First-principles data

r2SCAN run on wurtzite ZnO [P63mc], Li on Zn's site next to S on O's site, charge -1, atom: Li with 3 O at 1.93 to 1.94 Å and 1 S at 2.27 Å, part of the defect finished: Bader charge of Li (ground state) = 0.84 e
r2SCAN+rVV10 run on amorphous Al2O3 with 7.2 OH/nm², reaction O-H* + SiMe2(nOct)(NMe2) → O-SiMe2(nOct)* + HNMe2 (SiMe2(nOct)(NMe2) = (dimethylamino)dimethyl(octyl)silane), surface cell area 2.22 nm² (remark: one patch of a glass that a learned potential made; the slab has a lower form) finished: Bader charge of the reacting O atom at the transition state = -1.70 e, Bader charge of the reacting H atom at the transition state = 0.48 e, Bader charge of the reacting Si atom at the transition state = 2.99 e, Bader charge of the reacting N atom at the transition state = -1.21 e
r2SCAN run on Nb [Im-3m], unsupported nanowire of diameter 0.63 nm with its axis along [110], made, 8 atoms per unit cell finished: density of states at the Fermi level = 0.698 states/(eV atom)
r2SCAN+rVV10 run on SiMe4 adsorbed on hydroxylated monoclinic HfO2(-111), with 2.3 terminal OH and 2.3 bridging OH per nm², molecularly adsorbed at 0.76 per nm² finished: deformation energy of the surface = 0.05 eV, deformation energy of the adsorbate = 0.04 eV, interaction energy of the deformed adsorbate and surface = -0.76 eV, nonlocal dispersion term of the adsorption energy = -0.39 eV
harmonic transition-state theory on optB88-vdW//rev-vdW-DF2 run on reaction Ru(dmbd)(CO)3* → Ru(dmbd)(CO)2* + CO* on Ru(0001) precovered with 7.5 O per nm², 1.59 nm² cell, dmbd: 2,3-dimethylbutadiene (remark: the same calculation in rev-vdW-DF2 missed its lab check on clean surfaces' barriers; may be too fast, as any rise to the separated fragments isn't counted) finished: log10 of the reaction probability per collision from the gas (300 °C, if the layer doesn't block it) = 0.0
rev-vdW-DF2 on r2SCAN+rVV10 geometries run on one Ag atom on free-standing monolayer h-BN with a six-atom hole (one ring) whose 6 rim atoms each carry one H (remark: not checked against measurements) finished: barrier to pass through the sheet from where it lands = 0.86 eV
r2SCAN+rVV10//rev-vdW-DF2 run on the reaction Ni(CH2CHCH2)* → Ni* + CH2CHCH2* on Ni-terminated δ-Ni2Si(100) (axes b < a < c) (remark: the same calculation in rev-vdW-DF2 missed its lab check; the saddle has no imaginary mode on a rigid slab) finished: activation barrier from the adsorbed reactant = 0.40 eV
rev-vdW-DF2 run on SiBr3 adsorbed on the Si-terminated TaSi2(10-12) surface finished: net Bader charge on the adsorbate = -0.53 e, work function change on adsorption (one adsorbate per 1.53 nm²) = 0.20 eV, highest harmonic wavenumber of the adsorbate = 397 cm-1
RPBE//rev-vdW-DF2 run on CH3NC adsorbed on Ru/Si-terminated CsCl-type RuSi(110) (remark: the same calculation in rev-vdW-DF2 missed its lab check) finished: formation energy (against CH4(g), NH3(g) and H2(g)) = 3.17 eV
rev-vdW-DF2 run on CH3C(CH2)NCHC adsorbed on Si-terminated NiSi2(111) finished: shortest bond from adsorbate C to surface Si = 1.82 Å, shortest bond from adsorbate C to surface Ni = 1.99 Å, shortest bond from adsorbate N to surface Si = 1.94 Å, longest C-C bond length within the adsorbate = 1.50 Å, longest C-N bond length within the adsorbate = 1.45 Å
LAK ΔSCF on r2SCAN geometries run on amorphous InGaZnO4 (cooled at 270 K/ps), O atom (neighbours Ga at 1.84 Å (which has 4 O), Zn at 1.94 Å (4 O), In at 2.06 Å (5 O); 2.64 Å from the defect) at an O vacancy holding one H (charge +1; as H on metal; the missing O was bonded to 1 In and 3 Zn; nearest metals Zn at 1.9 Å, Zn at 1.9 Å, Zn at 2.3 Å, In at 2.4 Å and Ga at 3.6 Å) (remark: not checked against measurements; a learned potential made the glass; without the cell's charged background, about 0.2 eV higher per unit of positive charge) finished: core-level O 1s binding-energy shift (relative to its element's mean in the defect-free film) = 0.60 eV
rev-vdW-DF2 run on substitutional Re on the Mo site in freestanding 2H-MoS2 monolayer finished: most stable charge with Fermi level in mid gap = 1 e
LAK on r2SCAN geometries run on a-InGaZnO (In:Ga:Zn = 2:1:2), 14 Ga atoms, defect-free, melt-quenched sample 2 (remark: such values missed their lab check; a learned potential made the glass) finished: mean size of the quadrupole coupling C_Q of ⁷¹Ga (over all) = 17.3 MHz, mean size of the quadrupole coupling C_Q of ⁷¹Ga (over the 7 bonded to 4 O) = 15.5 MHz, mean size of the quadrupole coupling C_Q of ⁷¹Ga (over the 7 bonded to 5 O) = 19.0 MHz
LDA run on wurtzite Al0.67Sc0.33N with Ga on 16.7% of the cation sites, (0001) film at 0% biaxial strain, one quasi-random Al24Sc16Ga8N48 cell (remark: not checked against measurements) finished: static permittivity perpendicular to c (at fixed strain) = 10.09, static permittivity along c (at fixed strain) = 13.72
RPBE on rescaled r2SCAN geometries run on CoSi [P213], F trapped at a vacancy of Co (remark: not checked against measurements) finished: log10 of the vacancies per host atom needed to trap half of the F (100 °C) = -38.1, log10 of the vacancies per host atom needed to trap half of the F (400 °C) = -21.5, log10 of the vacancies per host atom needed to trap half of the F (800 °C) = -13.8
transition-state theory on rev-vdW-DF2//r2SCAN+rVV10 run on Cu2O(100) with 5.6 bridging OH/nm² (model of native copper oxide), MoCl5 adsorbed on a full inhibitor layer of (dimethylamino)trimethylsilane (bound by SiMe3(NMe2) + H* → SiC3H9* + C2H7N; 2.8 per nm²), 1.43 nm² supercell, gas pressure 10 Pa (remark: not checked against measurements; its electronic state is in doubt; the adsorbed precursor is ionized, so this holds only at about one per cell; with estimated vibrations) finished: log10 of the equilibrium fractional coverage by the intact molecule, ignoring reactions (400 °C) = -7.6